| compound | symmetry | method | result |
|---|---|---|---|
| monoclinic Sc3SbSe6 | C2/m, #12 | HSE06 with spin-orbit coupling | calculated band gap 1.98 eV |
| Ca7CdO8 | P4/mmm | r²SCAN | shear modulus 79 GPa; Young's modulus 193 GPa |
| cubic Th8C7O | Fm-3m, #225 | r²SCAN | formation energy -0.78 eV per atom |
| hexagonal potassium rhenium nitride KReN2 | P63/mmc, #194 | r²SCAN | volume 11.9 Å³ per atom |
| trigonal yttrium zirconium nitride Y5Zr16N24 | P-3m1, #164 | r²SCAN | shear modulus 99 GPa; Young's modulus 248 GPa |
| monoclinic Na2LiCuMg2Te4 | C2/m, #12 | r2SCAN+rVV10 | calculated band gap 2.28 eV |
| tetragonal LiSc2HfTiN5 | P41, #76 | HSE | calculated least direct gap 1.98 eV; density 6.06 g/cm³; energy above competing phases 29 meV/atom |
| Ba10(O2)(PO4)6 | P-1 | r²SCAN | electronic permittivity by r2SCAN 2.89 |
| monoclinic bismuth copper chloride BiCuCl4 | P21/c, #14 | HSE | calculated least direct gap 3.14 eV; calculated band gap with spin-orbit coupling 2.19 eV |
| Sr4La2Bi2Mg3NiTa4O24 | P-1 | r²SCAN | shear modulus 73 GPa; Young's modulus 185 GPa |
| tetragonal intermetallic Ta2WPd | P4/nmm, #129 | r²SCAN | density 16.30 g/cm³; energy above competing phases 0 meV/atom; cohesive energy 7.24 eV/atom; states at Fermi level 0.69 per eV per atom |
| cubic nickel oxide Ni7O8 | Fm-3m, #225 | r2SCAN+U | volume 9.5 Å³ per atom |